Neutral interstitial O (O_i) in spinel MgGa2O4 (supercell of 28 atoms) was studied in PBE+D3(BJ), where its calculated widest DOS gap near the Fermi level EF equals 2.393 eV and its calculated energy gap between occupied and unoccupied states equals 2.393 eV.